Computed values

DFT-PBEsol run on Si(100)-(2×1), with one H on each dimer atom, band of the C-H stretch of CH2 bonded to C and N (the higher in wavenumber of 2 such; 2 modes per cell) at the reacting site after the step Si-H* + Hf(NEtMe)4 → Si-Hf(NEtMe)3* + HNEtMe, 1.2 nm² cell (remark: the product may have lower forms) finished: intensity-weighted band center in the harmonic approximation = 2971 cm⁻¹